Calculated properties

Formula & Symmetry & System & Functional & Work function φ [eV] \\
\hline
As2 Ca1 Pd4 & P4$_{2}$/mnm, no. 136 & (201)-oriented surface & DFT-r2SCAN & 4.3 \\
Ga24 N26 O4 Zn7 & Imm2, no. 44 & (010)-oriented surface & DFT-r2SCAN & 4.8 \\
As2 Cs1 Zn2 & I4/mmm, no. 139 & (211)-oriented surface & DFT-r2SCAN & 4.0 \\
Cs1 Cu1 Nd1 Te3 & Cmcm, no. 63 & (132)-oriented surface & r2SCAN+rVV10 & 4.6 \\